DFT (r2SCAN) predicts that Hg12Te7 (space group No. 38) has an energy of formation of -0.10 eV/atom.

DFT (PBE) predicts that Ge3Ir2S3 (space group No. 148) (spin-unpolarized) has an energy of formation of -0.43 eV/atom.

r2SCAN+D4 predicts that zinc carbodiimide (space group No. 166) has an energy of formation of -0.14 eV/atom.

DFT (r2SCAN) gives In3DyS6 (space group No. 141) (spin-unpolarized) an energy of formation of -1.14 eV/atom.